Na₂Li₂CaP₂ [R3̄m, #166] was studied in r²SCAN+rVV10, where its volumetric mass density equals 1.99 g/cm³ and its cohesive energy of the solid equals 2.94 eV per atom.
Within r²SCAN, LaPdSi₃ [I4mm, #107] is found to have a total magnetic moment per atom of 0.00 μB/atom.
ZrPtSi [Pnma] was studied in r²SCAN, where its plasmonic quality factor −ε_1/ε_2 at 633 nm equals 0.00, its optical reflectivity at a wavelength of 633 nm equals 55 % and its T_vis (daylight, 10 nm thick film) equals 22 %.
Within linear response in r²SCAN, BH [Fmmm, #69] is found to have a λ_e-ph of 0.22.
Within r²SCAN, V₄Mo₂ZnSn [Pmmm, #47] (remark: the magnetic order is undecided) is found to have a largest atom-resolved magnetic moment of 1.08 Bohr magnetons, a magnetization of 0.00 T, a magnitude of the spin polarization at the Fermi level of 0.0 % and a min(E_non-FM) − E_FM of -11.6 meV per magnetic atom.
Na₂Hg₃SnBi₄ [Cm, #8] was studied in r²SCAN, where its E_form equals -0.08 eV per atom.
Within r²SCAN+rVV10, TiOF₂ [Cc, #9] is found to have a volumetric mass density of 3.34 g/cm³ and a formation energy ΔE_cp relative to the most competing phases of 64 meV per atom. As measured, TiOF2 (cubic, Pm-3m) has a density of 3.09 g/cm³ (X-ray diffraction).
Within r²SCAN+rVV10 with independent particles and r²SCAN+rVV10's gap, where absorption reaches 1 per μm, MgIn₂Te₄ [I4̄2m, #121] is found to have an optical absorption edge taken at α = 1 μm⁻¹ of 1.30 eV.